First-principles data

Q: What does r2SCAN meta-GGA give for a Zn atom (bonded to 4 O; 3.65 Å from the defect) at interstitial H (charge -1; as H on metal; nearest metals In at 1.8 Å, Ga at 2.0 Å, Ga at 2.6 Å, Zn at 2.8 Å and In at 3.4 Å) in amorphous 5:1:3 indium-gallium-zinc oxide (remark: such values missed their lab check; a learned potential made the glass; usually not the lowest form at this charge)?
A: The quadrupole coupling C_Q of ⁶⁷Zn is 29.0 MHz and the field-gradient asymmetry η is 0.85.

Q: What does RPBE on r²SCAN geometries give for Ni migration by the vacancy mechanism in W2C [P-31m] (on W's site, paired with a vacancy of W) (remark: not checked against measurements)?
A: The solute-vacancy binding energy (positive if they attract) is 0.24 eV.